Calculated properties

| formula | space group | theory | remark | mixing energy relative to CeO2 and HfO2 in the Fm-3m structure [meV per atom] |
|---|---|---|---|---|
| Ce3HfO8 | Pm-3m | GGA-PBE | doubtful: the cell and its end members may not have kept one structure | 46.89 |
| CeHfO4 | P4/mmm | GGA-PBEsol | doubtful: the cell and its end members may not have kept one structure | 59.20 |